Compound & Symmetry & Case & Functional & Result \\
\hline
Fe3Co4Ge2 & P-3m1 & gallium on the germanium site (GaGe), 1 out of 8 & PBEsol & density of states within about 0.4 eV of the Fermi level 0.780 states/eV per atom; spin polarisation near the Fermi level -44.29 %; net spin moment of the cell 49.96 μB; largest spin moment on one atom 2.778 μB \\
CsCl-type PdCu & - & - & WC & density of states within about 0.4 eV of the Fermi level 1.155 states/eV per atom \\